Nb₃HfCN₃ (space group P4mm, tetragonal) by HSE06 -> density of states within about 0.2 eV of the Fermi level 0.358 states/eV per atom